We ran HSE06 on r2SCAN+rVV10 geometries on a 6-layer stack of BN in Ab Bc Ca Bc Ca Bc stacking (stacking order: bottom → top, anions: uppercase) (remark: not checked against measurements) and found that its proportion of the conduction-band-edge state localised in layer 5 from the bottom is 11 % and its proportion of the conduction-band-edge state localised in layer 6 from the bottom is 1 %.